| Compound | Space group | System | Functional | Result |
|---|---|---|---|---|
| RbGdO2 | R-3m | - | DFT-LDA | largest atomic spin magnetic moment 6.829 Bohr magnetons |
| chromium disulfide | R3m, #160 | two-dimensional crystal, 2-layer | HSE06+D3 | energy of cleavage 0.35 J m⁻² |
| EuFSbZn | - | (100)-oriented film, thickness ~8 Å, Bi replacing the outermost Sb atoms | r²SCAN | magnetic moment per atom 1.75 μB per atom |
| tantalum arsenide | P6_3/mmc, #194 | (11-20) surface, film thickness 10.0 Å | r²SCAN | surface energy 1.70 J m⁻² |
| CdHg2STe3Zn | Amm2, #38 | - | DFT-LDA | ΔEf -0.26 eV atom⁻¹ |
| ZrNi12 | I4/mmm | neutral Ni vacancy (12-fold site), 26-atom cell | r2SCAN+rVV10 | density of states within about 0.4 eV of the Fermi energy 1.185 states/eV per atom; spin polarization near EF -63.33 %; total magnetic moment per cell 11.94 Bohr magnetons; largest atomic spin magnetic moment 0.677 Bohr magnetons |
| cubic Laves phase Cr2Nb | - | point defect In_Nb, substituted fraction x = 1/8 | rev-vdW-DF2 | density of states within about 0.4 eV of the Fermi energy 0.974 states/eV per atom |
| Ru2Co2NiAl5 | - | (11-20) film, about 8 Å thick (on the ordered crystal's own axes), with Cu for the outermost Al | r²SCAN | calculated band-gap energy 0.00 eV |